Computed values

PBEsol+DMFT predicts that FeAgO4 in I-4, no. 82 (on the lattice of RuAgO4) has a largest long-lived d-shell local moment in the paramagnetic state of 0.941 μ_B and a largest instantaneous d-electron local moment of 1.945 μ_B.
PBEsol+DMFT predicts that Ca2MnAg3Ge4 in C222, no. 21 has a largest long-lived d-shell local moment in the paramagnetic state of 3.438 μ_B and a largest instantaneous d-electron local moment of 3.599 μ_B.